{"formula": "Sb2Te3", "sg": "R-3m", "case": "sheet, 1 layer", "xc": "r2SCAN", "electron affinity [eV]": 4.10}
{"formula": "sodium tetrachlorobismuthate", "sg": "#12", "xc": "PBE+D3(BJ)", "remark": "doubtful", "mean electron effective mass [electron masses]": 0.86}